With r²SCAN+U+rVV10, we obtain for Co(OH)3 (P21) a density of 3.83 g/cm³ and an energy above competing phases of 1 meV/atom. When Co(OH)3 (phase not stated) is measured, the density is 4.46 g/cm³. Calculations on I$_{12}$La$_6$NaOs (No. 148) with r²SCAN+rVV10 yield a density of 5.16 g/cm³, an energy above competing phases of -14 meV/atom and a cohesive energy of 4.18 eV/atom. With r²SCAN+rVV10, we obtain for AgScTe$_2$ (No. 166) a density of 6.41 g/cm³, an energy above competing phases of 62 meV/atom and a cohesive energy of 3.97 eV/atom. Calculations on AlB$_8$Lu (No. 65) with PBE yield a density of 4.88 g/cm³, an energy above competing phases of 202 meV/atom, a cohesive energy of 5.86 eV/atom and a states at Fermi level of 0.16 per eV per atom. Calculations on Ba$_2$MoO$_6$Pd (No. 225) with PBE yield a density of 6.67 g/cm³ and a cohesive energy of 5.31 eV/atom. Calculations on CsPbPd$_3$S$_2$ (No. 166) with r²SCAN yield a density of 6.10 g/cm³, an energy above competing phases of 108 meV/atom, a cohesive energy of 3.68 eV/atom and a states at Fermi level of 0.38 per eV per atom. With r²SCAN, we obtain for antiperovskite Dy$_3$InN a density of 9.30 g/cm³ and a states at Fermi level of 0.37 per eV per atom. With r²SCAN, we obtain for CaB2S4 (I-4) a density of 2.52 g/cm³ and an energy above competing phases of 62 meV/atom.